Within RPBE on rescaled r²SCAN geometries, a freestanding 1.06 nm (100) film of cubic N1 Ti1 [#225] (5 atomic layers thick, top surface covered by an ordered fluorine overlayer at 5.6 atoms nm⁻²) (remark: not checked against measurements) is found to have an E_ads per F atom (vs. ½ F2, negative = exothermic, ZPE excluded) of -3.90 eV.